Simulation summary

Within r2SCAN+U, NiZr2O5 (P21/c, No. 14) is found to have an energy of formation of -3.1 eV/atom. CsBiMn4Te3 (Amm2, No. 38) was studied in HSE06 hybrid DFT, where its energy of formation equals -0.7 eV/atom. Within r2SCAN meta-GGA, CaAl5P3 (P21/m, No. 11) is found to have an energy of formation of -0.6 eV/atom. Within r2SCAN meta-GGA, La2RhSe (R-3m, No. 166) is found to have an energy of formation of -1.5 eV/atom. AgTaS3 (P-1, No. 2) was studied in r2SCAN meta-GGA, where its energy of formation equals -0.8 eV/atom. Within PBE0, CsCuF4 (I4/mcm, No. 140) is found to have an energy of formation of -2.0 eV/atom. Zr2CO2 (P21/m) was studied in r2SCAN+rVV10, where its energy of formation equals -2.6 eV/atom. Na3FeSc2Ir2O9 (R3m, No. 160) was studied in r2SCAN meta-GGA, where its energy of formation equals -2.1 eV/atom. YNb3C3 (R3m) was studied in r2SCAN meta-GGA, where its energy of formation equals -0.6 eV/atom. Ni2MoS5 (Pm, No. 6) was studied in r2SCAN+rVV10, where its energy of formation equals -0.5 eV/atom. Ga5Si (Pmma) was studied in r2SCAN meta-GGA, where its energy of formation equals 0.1 eV/atom. lanthanum(III) fluoride (Pmmn, No. 59) was studied in r2SCAN meta-GGA, where its energy of formation equals -4.4 eV/atom. As measured, LaF3 (P-3c1) has a formation enthalpy of -1763.9 kJ/mol.